DFT results

HISS+SOC run on InGa2Al3Sb6 in P3m1 finished: volume = 29.6 Å³/atom
DFT (LDA) run on ordered Hf0.5Zr0.5S2 in P2/m finished: volume = 21.1 Å³/atom
TM run on Sr5SSe4 in I4/mmm, at 1 GPa finished: volume = 29.1 Å³/atom
DFT-HSE06 run on Li3HfZr2Se6 in P-31m finished: volume = 19.8 Å³/atom
rigid-ion Morse (force field) run on GeSiO4 in Cmmm, at 6 GPa finished: volume = 8.7 Å³/atom
PET-OMAD-S (machine-learned potential) run on ordered Ge0.75Si0.25 in R3m finished: volume = 22.0 Å³/atom
PET-OMat-S (machine-learned potential) run on ordered Sc0.5Al0.5N in P4/nmm finished: volume = 10.2 Å³/atom
DFT-PBEsol run on CuMg2AlS4 in I-4 finished: volume = 20.2 Å³/atom